Computed values

[r2SCAN+rVV10] Pb2GeCl6 (P21/c, monoclinic): formation energy per atom = -1.25 eV per atom
[r2SCAN+rVV10] Rb2CdUTe4 (P2/m): N(E_F) with SOC = 0.31 per eV per atom
[DFT (r2SCAN)] FePt2Au (P4/mmm, tetragonal): saturation magnetic polarisation J_s = 0.78 T, Fermi-level spin polarization = -35 %
[DFT (r2SCAN)] Mg5Zn3 (I4/mcm): Zn 3d PDOS per atom integrated over occupied states = 10, occupied Zn 3d band centre relative to E_F = -7.66 eV
[DFT (r2SCAN)] CaPtIn2 (Cmcm, orthorhombic): imaginary part of the interband dielectric function at 0.5 eV = 35, imaginary part of the interband dielectric function at 0.75 eV = 21, imaginary part of the interband dielectric function at 1 eV = 25, imaginary part of the interband dielectric function at 1.25 eV = 22, imaginary part of the interband dielectric function at 1.5 eV = 19, imaginary part of the interband dielectric function at 2 eV = 15
[r2SCAN+rVV10] La2InSe (Cmcm): ρλ figure of merit along the worst transport axis = 40.2 ×10⁻¹⁶ Ω m²
[r2SCAN shifted to the HSE06 gap] Na6IrO6 (R-3, rhombohedral): long-wavelength refractive index = 2.06, electronic dielectric constant = 4.24, refractive index at 589 nm = 2.35, birefringence Δn at long wavelengths = 0.024, Δn(589 nm) = 0.029, lowest photon energy with direct absorption coefficient α_dir ≥ 1 μm⁻¹ = 2.41 eV
[hybrid DFT (HSE06)] CsKCdBr4 (P21/m): calculated energy band gap = 4.44 eV
[r2SCAN+rVV10] NaZn2InCl6 (C2/c): Zn 3d PDOS per atom integrated over occupied states = 10, band center ε_3d − E_VBM of occupied Zn states = -6.47 eV, In 5s PDOS per atom integrated over occupied states = 1.9, band center ε_5s − E_VBM of occupied In states = -1.80 eV, In 5p PDOS per atom integrated over occupied states = 0.8, Cl 3p PDOS per atom integrated over occupied states = 5.6
[r2SCAN+rVV10] MgBi3 (Imm2, orthorhombic): imaginary part of the interband dielectric function at 3 eV = 13, imaginary part of the interband dielectric function at 5 eV = 5.4
[DFT (r2SCAN)] Mg5PdAu2Sn2 (P4/mbm): unscreened Drude plasma frequency ħω_p = 5.53 eV, lowest of the three principal unscreened plasma energies = 4.99 eV, energy of the lowest plasmon mode = 10.42 eV, −Re(ε)/Im(ε) at a wavelength of 633 nm = 1.5, fraction of incident sunlight absorbed by an opaque specimen = 19 %, visible light transmittance of a 10 nm film = 24 %
[DFT (r2SCAN)] delta-Y2S3 (P21/m): average Y Bader charge = 2.05 e, average S Bader charge = -1.36 e
[DFT (r2SCAN)] CsYSe3O8 (P-1, triclinic): conduction-band effective mass at 19° to the b direction = 0.83 m0, electron effective mass at 19° from the normal to the bc plane = 5.8 m0, electron effective mass along a direction 16° from the reciprocal axis c* = 11 m0
[DFT (r2SCAN)] SrScAu2 (P4/mmm): plasma frequency ω_p = 4.81 eV, v_F,rms = 5.05 ×10⁵ m/s, product of electrical resistivity ρ and carrier mean free path λ = 11.4 ×10⁻¹⁶ Ω m², minimum unscreened plasma frequency = 3.96 eV, maximum plasma energy ħω_p = 5.19 eV, product of bulk resistivity and mean free path (ρ_0λ) along the optimal axis = 10.1 ×10⁻¹⁶ Ω m²
[DFT (r2SCAN)] Sc4Ga3Sn (Pmm2, orthorhombic): ⟨ε_2^inter⟩ (800–2500 nm) = 24
[DFT (r2SCAN)] Y2Pt4AuSi3 (P-4m2, tetragonal): average Y Bader charge = 1.87 e, average Pt Bader charge = -1.50 e, average Au Bader charge = -0.54 e, average Si Bader charge = 0.93 e